Simulation summary

| Compound | Symmetry | Method | Result |
|---|---|---|---|
| AlZn$_{2}$Mg$_{2}$ | P4/mbm | r2SCAN meta-GGA | colour CIELAB (L*) 88; colour CIELAB (a*) -1; colour CIELAB (b*) -4; colour CIELAB (C*) 4 |
| MgB$_{2}$S$_{4}$ | P2$_{1}$/c | r2SCAN meta-GGA | mean Bader basin volume (Mg) 6.2 Å³; mean Bader basin volume (B) 3.6 Å³; mean Bader basin volume (S) 27.4 Å³ |
| Tl$_{5}$Br$_{4}$F | I4/mmm | r²SCAN+rVV10 | electron mass (in the ab plane) 0.97 m_e; electron mass (along c) 10 m_e |
| In$_{2}$FeTe$_{4}$ | I-42m | r²SCAN+rVV10 shifted to the HSE06 gap | refractive index at long wavelengths 2.90; electronic permittivity 8.40; refractive index at 589 nm 3.62; birefringence at long wavelengths 0.089; birefringence at 589 nm 0.179; onset of direct absorption at 1 per μm 1.66 eV |
| cubic perovskite CoMgH$_{3}$ | - | r2SCAN meta-GGA | electron density of states mass 5.2 m_e; effective density of conduction states at 300 K 3e+20 per cm³; distance to the next conduction band of its spin 1.86 eV; hole mass 0.91 m_e; hole density of states mass 6.9 m_e; effective density of valence states at 300 K 4.6e+20 per cm³ |
| BaYb6Si7O24 | P21/m | r2SCAN meta-GGA | field gradient Vzz (Ba) 7.97 ×10²¹ V/m²; field gradient's asymmetry (Ba) 0.07; quadrupole coupling size (Ba) 45.5 MHz; highest NQR line (Ba) 22.8 MHz |
| Gd3NiGa5 | P-62m | r2SCAN meta-GGA | net moment 0.79 μB per atom |
| CuLaCa$_{2}$Sr | P4/mmm | r2SCAN meta-GGA | plasma frequency 2.75 eV; rms Fermi velocity 3.12 ×10⁵ m/s; resistivity times mean free path 21.5 ×10⁻¹⁶ Ω m²; lowest plasma frequency 2.49 eV; highest plasma frequency 3.20 eV; resistivity times mean free path along best axis 16.8 ×10⁻¹⁶ Ω m² |
| AlAu | P2$_{1}$/m | r2SCAN meta-GGA | plasma frequency 6.28 eV; rms Fermi velocity 11.1 ×10⁵ m/s; resistivity times mean free path 14.4 ×10⁻¹⁶ Ω m²; lowest plasma frequency 5.18 eV; highest plasma frequency 7.51 eV; resistivity times mean free path along best axis 10.7 ×10⁻¹⁶ Ω m² |
| SrRhPtGe2 | P4/nmm | r2SCAN meta-GGA | states at the Fermi level per eV per atom of its element (Sr 4d) 0.38; states at the Fermi level per eV per atom of its element (Rh 4d) 0.32; states at the Fermi level per eV per atom of its element (Pt 5d) 0.28; states at the Fermi level per eV per atom of its element (Ge 4s) 0.049; states at the Fermi level per eV per atom of its element (Ge 4p) 0.37 |
| C34H22N4O8 | P-1 | r²SCAN with spin–orbit coupling | valence spin splitting 0.00 meV; valence spin splitting coefficient α 0.00 eV Å; conduction spin splitting 0.00 meV; conduction spin splitting coefficient α 0.00 eV Å |
| ZnLi$_{2}$Cs$_{2}$F$_{6}$ | R-3m | r2SCAN meta-GGA | field gradient Vzz (F) 5.43 ×10²¹ V/m²; field gradient's asymmetry (F) 0.24 |